DFT results

formula, symmetry, case, theory, remark, result
gas-phase dissociation MgCp(SiH3) → Mg(SiH3) + Cp, -, -, PBE0-D3(BJ)//ωB97X-D3(BJ), not checked against measurements, "bond strength (BDE, 0 K) 3.51 eV"
rutile GeO2, #136, "As at the Ge position neighboring Si at the Ge position (As_Ge–Si_Ge), q = -1, C2v", DFT-r2SCAN, -, "interatomic distance d_Si–O from the defect Si, averaged over 4 adjacent O atoms 1.761 Å; net integrated spin magnetization 0 μ_B"